Compound  Symmetry  Case  Functional  Remark  Work function [eV]
Au2AgZn  R-3m  (11-20) slab, 13.1 Å slab  HISS  -  4.4
WTiSi2C4  P3m1  (11-20) surface, 4.7 Å film  HSE06  -  4.3
Zr2FeSi2  P4/mbm  (100) surface, 9.2 Å film  HSE06  -  3.6
TaAu5  C2/m  (110) slab, 11.1 Å slab  r²SCAN  -  5.0
Rh8Cu  I4/mmm  (110) surface, 11.3 Å film  r²SCAN  -  5.1
Fe2Pd8Au  C2/m  (110) slab, 11.2 Å slab  GGA-PBEsol  -  4.8
NbMoSe4  C2/m  freestanding sheet, 3-layer stack  LDA  -  5.8
MnPd3Ga2  P4/mmm  (110) surface, 6.6 Å film  r²SCAN  -  4.6
AuSn5P4  I4/mmm  (100) slab, 7.8 Å slab  SG4  -  4.5
NbMoN  P3m1  (11-20) slab, 4.6 Å slab  MS0  -  3.6
Sc3Ir2Co  P-3m1  (10-10) slab, 3.9 Å slab  HSE06  doubtful  2.5
TiPt2Zn2  C2/m  (100) surface, 9.2 Å film  HSE06  -  4.2
BaZn3Ga  I4mm  (100) slab, 9.0 Å slab  HSE06  -  3.4
Sc2In2S  R-3m  (11-20) slab, 7.0 Å slab  r²SCAN  -  3.3
MnCo  Pmma  (100) slab, 7.8 Å slab  v2-sregTM  -  5.3
Ru2NiCuAl4  I4mm  (100) slab, 4.0 Å slab  r²SCAN+rVV10  -  4.9